DFT results

When a hole trapped by its own lattice distortion in K1 Nd1 S2 [R-3m] is calculated with r²SCAN+rVV10, the trapping energy is 0.02 eV, the level above valence band is 0.40 eV and the distortion energy is 0.38 eV. We ran r²SCAN+rVV10 with HSE06 band edges on substitutional F on the Te site in ordered Cd0.5Zn0.5Te [P-4m2] and found that its transition level above valence band (+1/-1) is 1.02 eV and its transition level below conduction band (+1/-1) is 0.80 eV. When a (10-10)-oriented wurtzite CdS surface (top layer CdS, then CdS) is calculated with r²SCAN+rVV10, the filled surface states above valence top is 0.15 eV and the tensile surface stress averaged over directions is 0.0 N/m. We ran r²SCAN+rVV10 with HSE06 band edges on a vacant Cl site in orthorhombic CsAgCl2 (4c site at fractional coordinates (0, 0.72, 0.25), growth optimized for forming this defect) and found that its formation energy with Fermi level at valence band top (charge +1) is -0.31 eV and its formation energy with Fermi level at valence band top (charge -1) is 3.09 eV. We ran r2SCAN meta-GGA on a (10-10)-oriented C40 VSi2 surface (top layer half a plane of V, then 2 Si) and found that its surface energy is 2.34 J/m2. When a (101)-oriented Cu1 Ge2 Mn1 Sr1 surface [I-4m2] (top layer Mn, then Ge and, on the other side, top layer Sr, then Cu) is calculated with r2SCAN meta-GGA, the mean surface energy is 1.11 J/m² and the mean tensile surface stress averaged over directions is 0.6 N/m. When a (111)-oriented B2 Mg3 O8 Pd1 surface [C2/m] (top layer O, then half a plane of Mg2B2, 2 O, O and MgPd, from the bulk band edges) is calculated with HSE06 hybrid DFT, the electron affinity is 4.88 eV. We ran HSE06 hybrid DFT on substitutional La on the Sr site in O3 Se1 Sr1 [P2_1/c] and found that its transition level above valence band (+1/-1) is 3.76 eV, its transition level below conduction band (+1/-1) is 2.13 eV, its transition level above valence band (-1/-3) is 4.13 eV and its transition level below conduction band (-1/-3) is 1.75 eV. When substitutional Cl on the S site in Pt2 Rb1 S3 [R-3m] is calculated with r²SCAN with HSE06 band edges, the unpaired electrons (charge +1) is 0.00, the unpaired electrons (charge 0) is 1 and the unpaired electrons (charge -1) is 0.00. We ran r²SCAN with HSE06 band edges on O6 Sr3 W1 [R-3] (remark: only lower bounds) and found that its p type limit above valence band is 1.12 eV and its n type limit below conduction band is 0.08 eV. We ran r²SCAN+U on a learned potential's paths on migration of the Na vacancy in Mn2 Na14 O9 [P-3] (ion charge: 1, path: the easiest that leads in all three directions) and found that its migration barrier in all three directions is 0.72 eV. When a (001)-oriented C4 Rh1 Sc3 surface [Immm] (top layer Sc, then 2 C) is calculated with r2SCAN meta-GGA, the surface energy is 1.96 J/m2. We ran PBE0 on a Ti–Al defect pair (Ti_Hf–Al_Hf) in Hf1 O2 [Pca2_1] and found that its binding energy (positive if they attract) (Al_Hf(0) + Ti_Hf(0) → Al_Hf–Ti_Hf(0)) is 0.22 eV, its binding energy (positive if they attract) (Al_Hf(-1) + Ti_Hf(0) → Al_Hf–Ti_Hf(-1)) is 0.21 eV, its binding energy (positive if they attract) (Al_Hf(-1) + Ti_Hf(-1) → Al_Hf–Ti_Hf(-2)) is -0.09 eV and its binding energy (positive if they attract) (Al_Hf(-1) + Ti_Hf(-2) → Al_Hf–Ti_Hf(-3)) is -0.19 eV. We ran r²SCAN with HSE06 band edges on Se on the Zn site in ordered ZnSe0.5S0.5 [R3m] (Wyckoff position 3a (0, 0, 0)) (remark: further charges may be stable) and found that its emission width at 300 K (hole capture at charge -2) is 0.44 eV. When substitutional Zr on the Zn site in zinc-blende ZnSe [F-43m] is calculated with DD-RSH-CAM (remark: further charges may be stable), the transition level above valence band (+2/+1) is 1.68 eV, the transition level below conduction band (+2/+1) is 1.38 eV, the transition level above valence band (+1/0) is 2.61 eV and the transition level below conduction band (+1/0) is 0.44 eV. When a (010)-oriented weberite-type La3NbO7 surface [Pnma] (top layer La, then 2 O, from the bulk band edges) is calculated with HSE06 hybrid DFT, the electron affinity is -0.65 eV.